Calculated properties

* CoNi2Zn2P2S2 (space group Amm2): r2SCAN+rVV10 (remark: the magnetic order is undecided) magnetic moment 0.0 μB/atom
* Sn5Co4 (space group C2/m): DFT-r2SCAN (remark: the magnetic order is undecided) magnetic moment 0.8 μB/atom
* In8FeMn3Cu4O20 (space group Pm): r2SCAN+U cell volume per atom 13 Å3/atom
* IrRuSe4 (space group P2_1/c): r2SCAN+rVV10 cell volume per atom 18 Å3/atom
* Zn2Sb2S5 (space group P2): r2SCAN+rVV10 calculated min. direct gap 1.83 eV
* IrAl2O5 (space group P-1): DFT-r2SCAN largest atomic magnetic moment 0.40 μ_B, μ0M 0.00 T, energy of the lowest non-ferromagnetic order relative to the ferromagnetic state -21 meV per magnetic atom
* ScLa2Si(001) slab (space group I4/mmm): DFT-r2SCAN vacuum work function 2.5 eV
* SnPtCo2 (space group I-4m2): DFT-r2SCAN compression modulus 153 GPa
* ZrO4C (space group Pnma): r2SCAN+rVV10 magnetic moment 0.0 μB/atom
* Sc2Rh5AlB2 (space group P4/mbm), compare: elements: DFT (LDA) LDA equilibrium volume 12.58 Å3/atom, LDA formation energy -0.988 eV atom⁻¹
* PtMgCa4Si2(411) slab (space group I4/mcm): DFT-r2SCAN surface energy 0.9 J/m2
* Hf2NiTe2(0001) slab (space group P-3m1), spin-restricted: r2SCAN+rVV10 vacuum work function 5.1 eV